## Co5Ru11 (P4/mmm)
r2SCAN meta-GGA results
calculated density: 11.52 g/cm3
E_hull (compound itself excluded from the hull): 240 meV atom⁻¹
atomization energy per atom: 5.57 eV atom⁻¹
Fermi-level density of states: 1.05 per eV per atom

## Rb2ZnGeTe4 (I-42m)
r2SCAN meta-GGA results
calculated density: 4.90 g/cm3
E_hull (compound itself excluded from the hull): 6 meV atom⁻¹
atomization energy per atom: 2.72 eV atom⁻¹